DFT results

crystal & system & method & remark & initial-state O 1s binding energy relative to the average for oxygen in the defect-free film [eV] & initial-state O 1s core-level binding energy shift relative to the same atom in the defect-free structure [eV] \\
\hline
amorphous Ga-Zn oxide (Ga:Zn = 1:2) & O atom (bonded to 1 Ga and 2 Zn; 2.92 Å from the defect) at interstitial H (charge -1; as H on metal; nearest metals Zn at 1.7 Å, Ga at 1.8 Å, Ga at 2.7 Å, Zn at 2.8 Å and Zn at 3.0 Å) & DFT-r2SCAN & not checked against measurements; a learned potential made the glass; usually not the lowest form at this charge; includes a lasting rearrangement of the glass; without the cell's charged background, about 0.2 eV higher per unit of positive charge; with the core hole its sign may differ & -0.11 & -0.04 \\